Calculated properties

CrTiRu2O8 in P2/m, monoclinic by PET-MAD-S 1.6 (machine-learned potential) => minimum optical phonon frequency ω_min at the Γ point (imaginary modes negative) 121.7 cm-1
Sc2Ge2Te5 in P-3m1, trigonal, biaxially strained by -2% in the (0001) plane by rVV10 => minimum optical phonon frequency ω_min at the Γ point (imaginary modes negative) 30.25 cm-1
NaSb in P4/mmm, on the lattice of NaBi by PBE => minimum optical phonon frequency ω_min at the Γ point (imaginary modes negative) 87.60 cm-1
zinc-blende ZnS in F-43m, +1% uniaxial strain along [111] by Stillinger-Weber (force field) => minimum optical phonon frequency ω_min at the Γ point (imaginary modes negative) 471.3 cm-1
Ta2CS in R-3m, rhombohedral, biaxially strained by -1.2% in the (10-10) plane by PET-OMAD-S (machine-learned potential) => minimum optical phonon frequency ω_min at the Γ point (imaginary modes negative) 143.6 cm-1
ordered In0.5Ga0.5Se, two-dimensional structure, uniaxial strain of +0.8% in the sheet plane, transverse to the shortest primitive vector by PBE => minimum optical phonon frequency ω_min at the Γ point (imaginary modes negative) 44.30 cm-1
SiCu3 in Pm-3m, on the lattice of PtCu3 by PBE => minimum optical phonon frequency ω_min at the Γ point (imaginary modes negative) 105.6 cm-1
CuPt-ordered Ga2AsSb in R3m by PET-OMAD-S (machine-learned potential) => minimum optical phonon frequency ω_min at the Γ point (imaginary modes negative) 51.33 cm-1